Computed values

formula	space group	case	method	remark	result
amorphous ternary oxide containing gallium and zinc in a mole ratio of 1 to 2	-	O atom (of a hydroxyl; neighbours Ga at 1.83 Å (which has 4 O), Zn at 1.98 Å (4 O); H at 1.002 Å; 1.0 Å from the defect) at an O vacancy holding two H (charge +2; as one H on metal and a hydroxyl; the missing O was bonded to 2 Ga and 1 Zn; nearest metals Ga at 1.9 Å, Ga at 1.9 Å, Ga at 2.9 Å, Zn at 3.0 Å and Zn at 3.3 Å)	LAK ΔSCF on r2SCAN geometries	a learned potential made the glass; without the cell's charged background, about 0.2 eV higher per unit of positive charge	oxygen 1s core-level binding energy minus its mean value in the film without defects 1.27 eV
Si3N4 on (111)-oriented Si	-	Si atom (bonded to 2 N at 1.76 to 1.79 Å and 2 Si at 2.32 to 2.52 Å; 1.1 Å from the defect's centre; 2.4 Å into the amorphous Si3N4 from the interface) at an N vacancy (charge -1; 2.2 Å into the amorphous Si3N4 from the interface) in a stack	HSE06	one small model of the interface	silicon partial atomic charge (IAO scheme, ground state) 0.65 e
adsorbed CH3CH(CH3)OH on Ru(0001) bearing 1.3 preadsorbed 2,4-dimethylpentadienyl (dmpd) groups per nm²	-	1.59 nm² cell, dmpd: 2,4-dimethylpentadienyl	optB88-vdW//rev-vdW-DF2	the same calculation in rev-vdW-DF2 missed its lab check on clean surfaces	adsorption energy E_ads (negative = bound) -0.86 eV
an O vacancy with added H near the interface of amorphous La2O3 on amorphous SiO2	-	0.3 Å into the amorphous SiO2 from interface 1	HISS	one site in one model; shallow levels aren't counted; the passivant doesn't stay bonded at the defect; includes a wider rearrangement of the stack; its depth differs with its charge	most stable defect charge state with the Fermi energy at the amorphous La2O3 valence-band edge 3 e; stable charge state at the CBM of amorphous La2O3 -1 e
NbN	P-6m2	Cr migration by the vacancy mechanism, on Nb's site, paired with a vacancy of Nb, rich limits set by the pure elements or spontaneous vacancies, ignoring other compounds	optB86b-vdW on r2SCAN geometries	the same calculation in r2SCAN missed its lab check; diffusion in real samples may be far faster	Nb-rich activation energy for diffusion via equilibrium vacancies 6.59 eV; N-rich activation energy for diffusion via equilibrium vacancies 3.92 eV
near-interface Y_Hf in an a-HfO2/a-InGaZn4O7 stack	-	0.7 Å into the amorphous HfO2 from interface 1, at a site bonded to 5 O	HSE06	one site in one model	spin-only total magnetic moment of the supercell, charge state +1 0.00 Bohr magnetons; shortest bond distance from the Y atom, to a neighbouring O, charge state +1 2.101 Å; intrinsic atomic orbital charge, Y atom, q = +1 1.20 e
the reaction Ir(acac)3* → Ir(acac)2* + acac* on Ir(211) precovered with 4.4 Al per nm²	-	1.82 nm² cell, acac: acetylacetonate	RPBE//rev-vdW-DF2	DFT didn't follow the whole path; the clean surface's value is doubtful	ΔΔE_TS (covered − clean, each vs. gas phase) -0.14 eV
reaction Ru(chd)(CO)3* → Ru(cyclo[CH2CHCHCHCHCH])(CO)3* + H* on Al-terminated RuAl(100) precovered with 1.9 CH3CH(CH2)CH3 per nm²	-	1.61 nm² cell, chd: 1,3-cyclohexadiene	harmonic transition-state theory on rev-vdW-DF2	this method missed its lab check on clean surfaces' barriers; may be too fast, as any rise to the separated fragments isn't counted	log10(kf/s⁻¹) at 200 °C 3.0; log10(kf/s⁻¹) at 300 °C 4.9; log10(kf/s⁻¹) at 400 °C 6.2
hafnium(IV) silicate (HfSiO4)	I41/amd	Fe(Hf), charge +1, spin 7/2, about C1 symmetry, nucleus: O with 1 Si at 1.63 Å, 1 Fe at 1.98 Å and 1 Hf at 2.26 Å, 1.98 Å from the atom with the most spin	HSE06	-	smallest-magnitude principal value of the ¹⁷O hyperfine tensor -10.0 MHz; principal component of A(¹⁷O) with the second-largest magnitude -11.4 MHz; largest-magnitude principal value of the ¹⁷O hyperfine tensor -15.1 MHz; core contribution to the ¹⁷O Fermi contact term 1.82 MHz
amorphous ternary oxide containing indium and gallium in a mole ratio of 1 to 2	-	O atom (bonded to 2 In and 2 Ga; 3.68 Å from the defect) at interstitial H (charge +1; as a hydroxyl; nearest metals Ga at 2.4 Å, In at 2.6 Å, Ga at 3.1 Å, Ga at 3.2 Å and In at 3.2 Å)	r2SCAN	not checked against measurements; a learned potential made the glass; includes a lasting rearrangement of the glass; without the cell's charged background, about 0.2 eV higher per unit of positive charge; with the core hole its sign may differ	O 1s binding energy shift in the initial-state approximation, relative to the O mean in the pristine film 0.18 eV; O 1s binding energy shift without final-state effects, relative to the same atom in the absence of the defect -0.16 eV
Sr- and W-codoped o-Hf0.5Zr0.5O2 (Pca2₁), Sr at 6.25% and W at 6.25% of the cation sublattice	-	stress-free, one quasi-random Hf14Zr14Sr2W2O64 cell, single domain, axis 1 the long one and 3 along the polarization as counted from fluorite	r2SCAN	not checked against measurements	stiffness tensor element c44 80 GPa; stiffness tensor element c55 69 GPa; stiffness tensor element c66 107 GPa
F-43m GaP host with tellurium incorporated at 3.12% of the phosphorus lattice positions (7.7×10²⁰ cm⁻³)	-	periodic array of neutral dopants, at the undoped r2SCAN lattice, no spin-orbit coupling	LAK on r2SCAN geometries	not checked against measurements	root-mean-square matrix element for electron scattering by dopants, multiplied by the cell volume, at wavevector transfer 1.15 Å⁻¹ and 0.03 eV from the band edge 96 eV Å³
Al7BN8	Cm	Ta(i), an ordered alloy	r2SCAN	the spin is unsure; a lower state may be missing	N_unpaired (q = +5) 0.0; N_unpaired (q = 0) 1; N_unpaired (q = -1) 0.0; N_unpaired (q = -2) 1; on-site magnetic moment of Ta in the 0 charge state, integrated over the PAW sphere 0.29 Bohr magnetons; on-site magnetic moment of Ta in the -2 charge state, integrated over the PAW sphere 0.23 Bohr magnetons
the reaction chd* → cyclo[CH2CHCHCHCHCH]* + H* on Rh(111) precovered with 1.9 (MeCp) per nm²	-	1.57 nm² cell, chd: 1,3-cyclohexadiene	harmonic transition-state theory on r2SCAN+rVV10//rev-vdW-DF2	the same calculation in rev-vdW-DF2 missed its lab check on clean surfaces' barriers; any barrier to entering the layer is left out; the saddle is mainly another motion than the bond's breaking; the slab's lower magnetic state isn't used; may be too fast, as any rise to the separated fragments isn't counted	log10 of the reactive sticking probability at 300 °C, assuming no blocking by the layer 0.0
sapphire (aluminum(III) oxide)	-	Zr(Al)-Zr(Al) complex, in its lowest form at each charge	HSE06	the spin is unsure; not checked against measurements	V_rel (q = 0) 23.0 Å3; dE_f/dε for biaxial strain in the (001) plane, tension positive, q = 0 -714 meV/%; dE_f/dε (uniaxial stress ∥ [100], tensile ε > 0, q = 0) -250 meV/%
zirconium boride (ZrB2)	P6/mmm	vacancy-assisted manganese migration, on Zr's site, paired with a vacancy of Zr	RPBE on r2SCAN geometries	not checked against measurements; activation energies built on it missed their lab check	migration energy in the (001) plane 4.78 eV; peak energy of the highest impurity–vacancy exchange step, measured from the most strongly bound impurity–vacancy pair 2.25 eV